[DFT (PBEsol)] rhombohedral CdPb₃Se₄ in R-3m: formation energy = -0.52 eV per atom
[DFT (PBE)] Al3N2Sb in P3m1: formation energy = -0.73 eV per atom
[PET-OMAD-S (machine-learned potential)] tetragonal ordered HgSe₀.₂₅Te₀.₇₅ in P-4m2: formation energy = -0.15 eV per atom
[DFT (r2SCAN)] Ni3Cu3Sn2 in P-6m2: formation energy = -0.05 eV per atom
[DFT (r2SCAN)] tetragonal CaGe₂Rh₂ in I4/mmm (remark: doubtful: it includes the strain energy of another functional's geometry): formation energy = -0.87 eV per atom
[DFT (LDA)] tetragonal CCaGa in P4/nmm (remark: doubtful: it includes the strain energy of another functional's geometry): formation energy = 0.40 eV per atom
[DFT (PBE)] tetragonal MoTaW₂ in P4/mmm: formation energy = -0.07 eV per atom
[DFT (r2SCAN)] tetragonal ordered In₀.₂₅Ga₀.₅Al₀.₂₅As in I-42m (remark: doubtful: it includes the strain energy of another functional's geometry): formation energy = -0.47 eV per atom